DFT results

Formula  System  Theory  Remark  Result
clean monoclinic HfO2(001) slab  C atom (bonded to H and 2 C; one of 3 alike) of intact adsorbed pyridine, coverage 0.95 per nm²  HSE06 ΔSCF on r2SCAN+rVV10 geometries  not checked against measurements; the surface is metastable, as it has a lower form; a bond of the surface opens  core-level C 1s binding-energy shift (relative to C bonded to H and 2 C in gaseous pyridine, 1.39 and 1.39 Å from its heavy neighbours) 0.46 eV
amorphous SiO2 with 4.1 OH per nm²  C atom (in CH3; bonded to 3 H, and to Si of the surface) of reacted AlMe3 (split into C2H6Al (on O) and CH3 (on Si)), coverage 0.69 per nm²  r2SCAN ΔSCF on r2SCAN+rVV10 geometries  not checked against measurements; one small patch, and a learned potential made the glass; the surface is metastable, as it has a lower form; other products may be lower  C 1s binding energy shift relative to C bonded to 3 H and Al in gas-phase trimethylaluminum 1.11 eV; initial-state contribution to ΔEB(C 1s), referenced to the C site with one Al and 3 H neighbors in Al(CH3)3(g) 1.59 eV; final-state (screening) part of the C 1s shift (relative to C bonded to 3 H and Al in gaseous AlMe3) -0.48 eV
uncovered (0001) face of ruthenium  C atom (in C6H5S; bonded to H and 2 C, and to Ru of the surface; C-C 1.43 to 1.44 Å, C-surface Ru 2.55 Å; one of 2 alike) of reacted PhSH (split into C6H5S (on Ru) and H (on Ru)), coverage 0.99 per nm²  RPBE ΔSCF on r2SCAN+rVV10 geometries  not checked against measurements; other products may be lower  core-level C 1s binding-energy shift (relative to C bonded to H and 2 C in gaseous PhSH, 1.39 and 1.39 Å from its heavy neighbours, after adding the adsorbate-free surface's work function) -0.64 eV
uncovered (110) face of molybdenum  C atom (bonded to 3 H and O) of intact adsorbed MeOH, coverage 0.89 per nm²  RPBE ΔSCF on r2SCAN+rVV10 geometries  not checked against measurements; at best metastable, as a reacted form is lower  core-level C 1s binding-energy shift (relative to C bonded to 3 H and O in gaseous MeOH, after adding the adsorbate-free surface's work function) -1.44 eV